DFT results

Compound; Symmetry; Theory; Computed energy band gap [eV]
La3Sc7Pt4; C2/m, #12; r2SCAN meta-GGA; 0.00